Calculations on O vacancy in the vicinity of the a-SiO$_2$/a-Hf$_{0.5}$Zr$_{0.5}$O$_2$ interface (layer: amorphous Hf$_{0.5}$Zr$_{0.5}$O$_2$, distance from interface 1: 5.6 Å, bonded atoms: 3 Zr) with HSE (remark: one site in one model; this method missed its lab check) yield an isotropic HFCC (91Zr) of the atom with the largest spin population, charge state -1 of -104.7 MHz.
With HSE, we obtain for O vacancy in the vicinity of the a-Al$_2$O$_3$/a-ZrO$_2$ interface (distance to interface 2 = 0.6 Å, in a-ZrO$_2$, nearest neighbors 1 × Al, 3 × Zr) (remark: one site in one model; this method missed its lab check) an isotropic HFCC (91Zr) of the atom with the largest spin population, charge state +1 of -111.2 MHz.
Calculations on interstitial H near the interface of monoclinic ZrO2(001) on amorphous SiO2 (4.7 Å into the monoclinic ZrO2 from interface 1, bonded to 1 O at charge +1, bonded to 3 Zr at charge -1) with HSE (remark: one site in one model; the H stays a proton, with its electrons on the stack's own atoms; this method missed its lab check) yield an isotropic HFCC (91Zr) of the atom with the largest spin population, charge state 0 of 33.9 MHz.